Task: estimate the DFT (r2SCAN) result for ordered Cs₀.₅K₀.₅O₄Br₀.₅Cl₀.₅ [R3m, #160].
Answer: energy at which optical absorption first reaches 10 per micrometre 5.684 eV, optical reflectance for 589 nm light 6.168 %, n(589 nm) 1.661, optical extinction coefficient at a wavelength of 589 nm 0.000, n(193 nm) 1.631 and optical extinction coefficient at a wavelength of 193 nm 0.639

Q: What does hybrid DFT (HSE06) give for Ba₂Au₆MgTl₅ [Pm, #6] (remark: doubtful: it includes the strain energy of another functional's geometry)?
A: The formation energy is -0.38 eV/atom.

Task: estimate the DFT (LDA) result for Cr4Zn2CP [P-3m1] (remark: doubtful: it includes the strain energy of another functional's geometry).
Answer: formation energy 0.01 eV/atom

Task: estimate the WC result for Mg₂Pd₂Ga [Immm, #71] (remark: doubtful: it includes the strain energy of another functional's geometry).
Answer: formation energy -0.63 eV/atom

Q: What does SCAN+rVV10 give for ZrMo2C2 [Immm]?
A: The DOS within ~0.2 eV of EF is 0.546 states/eV per atom.

Q: What does SevenNet-l3i5 (machine-learned potential) give for TaCo₆Ti₅ [Cmmm, #65] (at a pressure of 20 GPa) (remark: doubtful: it relaxed to a cell whose proportions differ from the given one's by over 8%)?
A: The mean atomic volume is 12.2 A^3/atom.

Q: What does DFT (LDA) give for LaAlSe3 [Pm-3m]?
A: The mean atomic volume is 22.7 A^3/atom.

Q: What does MS0 give for Co7Ir [I4/mmm]?
A: The net magnetic moment μ is 1.72 μB/atom.

Task: estimate the DFT (r2SCAN) result for RhSn4 [P3121] (at 1 GPa).
Answer: relative volume change -1.200 %

Task: estimate the DFT (LDA) result for Cs₂KHfOF₅ [I4mm, #107].
Answer: computed smallest direct gap 4.456 eV

Task: estimate the r²SCAN+D3(BJ) result for orthorhombic SiSe₂ ((001) biaxial strain, ε = -1.5%).
Answer: strain energy Es 1.240 meV per atom and average in-plane stress (tensile positive) -0.443 GPa

Task: estimate the HISS result for Zn₄NiAgGa₂ [P4/mmm, #123].
Answer: DOS within ~0.2 eV of EF 0.237 states/eV per atom

Task: estimate the DFT (r2SCAN) result for Sc2V2O7 [C2/m] (spins ferromagnetic).
Answer: formation energy -3.23 eV/atom

Q: What does DFT (r2SCAN) give for GdAg₂In [P4/mmm, #123] (P4/mmm ordering, 67% unlike pairs)?
A: The net magnetic moment μ is 1.88 μB/atom.

Q: What does LDA+U give for MnBr2Cl [Ama2]?
A: The net magnetic moment μ is 1.00 μB/atom.

Task: estimate the PBEsol+DMFT result for Fe₃Cu₂ [P3̄m1, #164].
Answer: max. long-lived d moment (PM state) 2.596 Bohr magnetons and maximum instantaneous local moment of a d shell 2.778 Bohr magnetons

Q: What does DFT-PBEsol give for Fe5RhPt2 [I4/mmm] (+2% biaxial strain in the (001) plane, other dimensions held)?
A: The DOS within ~0.2 eV of EF is 1.174 states/eV per atom, the near-EF spin polarization is -34.90 %, the maximum local spin moment is 2.811 Bohr magnetons, the magnetocrystalline anisotropy energy (MAE, easy axis positive) is 1.093 meV per atom, the magneto-crystalline anisotropy energy (MAE) per volume (positive values favour an easy axis) is 13.27 MJ/m³ and the orbital part of the moment on the most strongly magnetic element is 0.084 Bohr magnetons.

Task: estimate the AM05+SOC result for RuNiSi [P4/nmm, #129] (lattice parameters set to PtNiSi values).
Answer: net magnetic moment μ 0.25 μB/atom

Task: estimate the DFT-PBEsol result for Ti₂Co₃NiAl₁₀ [Amm2, #38] (-1.6% uniaxial deformation along [010]).
Answer: DOS within ~0.4 eV of EF 0.447 states/eV per atom, strain energy Es 2.754 meV per atom and uniaxial stress (tension positive) -4.276 GPa

Task: estimate the PET-OMAD-S (machine-learned potential) result for ordered In₁.₂₅Al₀.₇₅NSb [R3m, #160].
Answer: lowest optical-branch frequency at the BZ center (negative for an imaginary mode) -25.36 cm-1

Task: estimate the PBEsol+U+SOC result for hcp Li [P63/mmc].
Answer: DOS within ~0.2 eV of EF 0.493 states/eV per atom

Q: What does hybrid DFT (HSE06) give for LiNi₂ [Imma, #74]?
A: The mean atomic volume is 11.2 A^3/atom.

Task: estimate the PET-OMAD-S (machine-learned potential) result for Sc₄In₂GaN₇ [I4mm, #107] (remark: without LO-TO splitting).
Answer: maximum zone-center phonon frequency (no LO-TO splitting) 691 cm-1

Q: What does DFT-PBEsol give for Fe3Cu4 [R3] (+1.5% biaxial strain in the (10-10) plane)?
A: The cell length c is 6.261 Å, the mass density is 8.763 g/cm³, the average nearest-neighbor distance ⟨dNN⟩ is 2.459 Å, the smallest first-neighbour distance of copper is 2.477 Å, the longest Cu bond length in the first coordination shell is 2.572 Å and the relative change in the (101̄0) interplanar spacing is -1.087 %.

Task: estimate the SevenNet-l3i5 (machine-learned potential) result for Pt₃Zn₄ [R3̄m, #166].
Answer: mean atomic volume 16.1 A^3/atom

Q: What does DFT (r2SCAN) give for UPt₂Sn [P6₃/mmc, #194] ((0001) biaxial strain, ε = +0.8%)?
A: The DOS within ~0.2 eV of EF is 1.149 states/eV per atom, the near-EF spin polarization is 36.19 % and the maximum local spin moment is 1.905 Bohr magnetons.

When Bi2MoO6 (γ, Pca21) is measured, the density is 8.26 g/cm³ (observed density).
Q: What does DFT-PBEsol give for Bi₂MoO₆ [Aea2, #41]?
A: The cell parameter a is 5.532 Å, the length of lattice vector b is 16.22 Å, the cell length c is 5.527 Å, the mass density is 8.170 g/cm³ and the average nearest-neighbor distance ⟨dNN⟩ is 1.975 Å.

Q: What does DFT (r2SCAN) give for Sr₂SnTe₃ [P3̄m1, #164] (lattice parameters set to Ca₂SnTe₃ values)?
A: The average nearest-neighbor distance ⟨dNN⟩ is 3.183 Å and the mean distance d_avg of the 6 nearest atoms from the Sr site is 3.229 Å.

Task: estimate the PET-OMat-S (machine-learned potential) result for LuRu2GaC [Cmcm] (remark: without LO-TO splitting).
Answer: maximum zone-center phonon frequency (no LO-TO splitting) 930 cm-1

Task: estimate the DFT (r2SCAN) result for Ti₃NbSi₂ [Cmmm, #65].
Answer: mass density 5.174 g/cm³, average nearest-neighbor distance ⟨dNN⟩ 2.585 Å, cell parameter a 4.980 Å, length of lattice vector b 8.722 Å and cell length c 8.649 Å

Q: What does r²SCAN+D3(BJ) give for ordered BaIrAl₃.₅In₀.₅ [P2/m, #10] (remark: doubtful)?
A: The DOS within ~0.4 eV of EF is 0.301 states/eV per atom.

Task: estimate the PET-OMat-S (machine-learned potential) result for Co₃Ga₂Sn₂ [R3̄m, #166].
Answer: C44 51.92 GPa, ν (Hill average) 0.326, vL (polycrystal) 4.685 km/s, polycrystalline transverse sound velocity 2.380 km/s and elastic Debye temperature θD 320.4 K